DFT results

| formula | case | theory | remark | stable charge across the gap of amorphous In3GaZn2O8 [e] |
|---|---|---|---|---|
| Al-site Y near the a-Al2O3/a-In3GaZn2O8 interface | layer: amorphous In3GaZn2O8, distance from interface 1: 0.5 Å, bonded atoms: 5 O | r²SCAN | one site in one model; shallow levels aren't counted | 0.00 |
| O vacancy with added H and F near the interface of amorphous HfO2 on amorphous In3GaZn2O8 | distance from interface 1 into the amorphous HfO2: 0.1 Å | HSE06 | one site in one model; shallow levels aren't counted | 2 |